{"formula": "Re2B3", "sg": "P-3m1, trigonal", "xc": "r2SCAN", "shear modulus [GPa]": 276, "Young's modulus [GPa]": 658}
{"formula": "LiAgAlBS4", "sg": "I-4", "xc": "r2SCAN", "shear modulus [GPa]": 28, "Young's modulus [GPa]": 75}
{"formula": "LaFeSi", "sg": "P4/nmm, tetragonal", "xc": "r2SCAN", "shear modulus [GPa]": 31, "Young's modulus [GPa]": 80}
{"formula": "Ta3BeB5", "sg": "R32, rhombohedral", "xc": "r2SCAN", "shear modulus [GPa]": 241, "Young's modulus [GPa]": 569}
{"formula": "TiRu2OsAl2", "sg": "Pmma", "xc": "r2SCAN", "shear modulus [GPa]": 119, "Young's modulus [GPa]": 305}
{"formula": "Pt5Te6", "sg": "R-3m, rhombohedral", "xc": "r2SCAN+D4", "shear modulus [GPa]": 31, "Young's modulus [GPa]": 79}
{"formula": "Os2As2TeSe", "sg": "P21", "xc": "r2SCAN+rVV10", "shear modulus [GPa]": 101, "Young's modulus [GPa]": 249}
{"formula": "Ta5Ge3", "sg": "I4/mcm, tetragonal", "xc": "r2SCAN", "shear modulus [GPa]": 119, "Young's modulus [GPa]": 302}
{"formula": "ZrSiSe", "sg": "P4/nmm", "xc": "r2SCAN", "shear modulus [GPa]": 58, "Young's modulus [GPa]": 141}
{"formula": "BeWH4CO4", "sg": "P63mc", "xc": "r2SCAN+rVV10", "shear modulus [GPa]": 33, "Young's modulus [GPa]": 90}
{"formula": "hexagonal GeSb2Te4", "xc": "r2SCAN+D4", "shear modulus [GPa]": 22.6, "Young's modulus [GPa]": 54.5}
{"formula": "BiCu2SbS4", "sg": "Pmn21, orthorhombic", "xc": "r2SCAN+D4", "shear modulus [GPa]": 29, "Young's modulus [GPa]": 74}
{"formula": "Ta2FeRu3Al2", "sg": "P-4m2, tetragonal", "xc": "r2SCAN", "shear modulus [GPa]": 149, "Young's modulus [GPa]": 375}
{"formula": "Na2SnO3", "sg": "C2/c, monoclinic", "xc": "r2SCAN", "shear modulus [GPa]": 62, "Young's modulus [GPa]": 152}
{"formula": "Zr2CrAl3", "sg": "R-3m, rhombohedral", "xc": "r2SCAN", "shear modulus [GPa]": 89, "Young's modulus [GPa]": 211}
{"formula": "Ca3Mo2Si3O12", "sg": "Ia-3d, cubic", "xc": "r2SCAN+U", "shear modulus [GPa]": 70, "Young's modulus [GPa]": 181}
{"formula": "Ta19Nb4Pb2", "sg": "I4/m, tetragonal", "xc": "r2SCAN", "shear modulus [GPa]": 53, "Young's modulus [GPa]": 146}
{"formula": "Zr2Si2AsS", "sg": "P4/nmm, tetragonal", "xc": "r2SCAN", "shear modulus [GPa]": 94, "Young's modulus [GPa]": 228}
{"formula": "SrNiTeO6", "sg": "P312, trigonal", "xc": "r2SCAN+U", "shear modulus [GPa]": 55, "Young's modulus [GPa]": 141}
{"formula": "BaCuInS3", "sg": "Pmn21", "xc": "r2SCAN+rVV10", "shear modulus [GPa]": 15, "Young's modulus [GPa]": 41}
{"formula": "Ca7Sc2O10", "sg": "Cmcm, orthorhombic", "xc": "r2SCAN", "shear modulus [GPa]": 70, "Young's modulus [GPa]": 177}
{"formula": "In4SbTe3", "sg": "I4/mmm, tetragonal", "xc": "r2SCAN+rVV10", "shear modulus [GPa]": 25, "Young's modulus [GPa]": 64}
{"formula": "Ni3Ga3Bi", "sg": "P-3m1, trigonal", "xc": "r2SCAN", "shear modulus [GPa]": 29, "Young's modulus [GPa]": 77}
{"formula": "BaCa7Mn15BeP16", "sg": "P3m1, trigonal", "xc": "r2SCAN", "shear modulus [GPa]": 46, "Young's modulus [GPa]": 111}
{"formula": "CsGe4BSe10", "sg": "I-4", "xc": "r2SCAN+rVV10", "shear modulus [GPa]": 8, "Young's modulus [GPa]": 21}
{"formula": "AlWO5", "sg": "C2/c, monoclinic", "xc": "r2SCAN+U", "shear modulus [GPa]": 37, "Young's modulus [GPa]": 88}
{"formula": "Pb3Hf2O10", "sg": "Pbcn, orthorhombic", "xc": "r2SCAN", "shear modulus [GPa]": 62, "Young's modulus [GPa]": 163}
{"formula": "ThPd3Be2", "sg": "P6/mmm", "xc": "r2SCAN", "shear modulus [GPa]": 68, "Young's modulus [GPa]": 177}
{"formula": "GeTa2Te4", "sg": "Pnnm, orthorhombic", "xc": "r2SCAN+rVV10", "shear modulus [GPa]": 38, "Young's modulus [GPa]": 95}
{"formula": "Ac2NiPdIn", "sg": "Pmc21", "xc": "r2SCAN", "shear modulus [GPa]": 22, "Young's modulus [GPa]": 59}
{"formula": "AgAlTe2", "sg": "I-42d", "xc": "r2SCAN+rVV10", "shear modulus [GPa]": 17, "Young's modulus [GPa]": 46}
{"formula": "Zr2Mn2FeAl", "sg": "Cmcm, orthorhombic", "xc": "r2SCAN", "shear modulus [GPa]": 68, "Young's modulus [GPa]": 159}